Calculations on ZrSiN2O in #8 with GGA-PBE yield an average nearest-neighbor distance at the 4-coordinate Zr site of 2.070 angstrom.
With r²SCAN, we obtain for Sn2ZrSiGe4 in Pm an average nearest-neighbor distance at the 4-coordinate Zr site of 2.648 angstrom.
Calculations on ZrSi2Ge3 in Cm with GGA-PBEsol yield an average nearest-neighbor distance at the 4-coordinate Zr site of 2.749 angstrom.
Calculations on Zr2GeSiO8 in #5 with GGA-PBEsol yield an average nearest-neighbor distance at the 4-coordinate Zr site of 1.943 angstrom.
Calculations on ZrSi5N8 in #6 with GGA-PBE yield an average nearest-neighbor distance at the 4-coordinate Zr site of 1.998 angstrom.
Calculations on Cd2Zr2P3Cl3 in C2/m with PBE+D3(BJ) yield an average nearest-neighbor distance at the 4-coordinate Zr site of 2.545 angstrom.